compound  system  functional  remark  thermodynamic charge-state transition energy (+3/+1) from the valence band top of GaAs [eV]  thermodynamic charge-state transition energy (+1/-3) from the valence band top of GaAs [eV]
vacant Ga site near the interface of Al2O3 on a GaAs(001) substrate with Ga termination  3.2 Å into the GaAs from interface 1, the upper cation-terminated (001) face of GaAs against Al2O3, at a site bonded to 4 As  HISS  one site in one model; includes a wider rearrangement of the stack; the defect moves or rebonds away from this site; not converged with the cell's size; the same calculation in HSE06 missed its lab check  0.42  1.21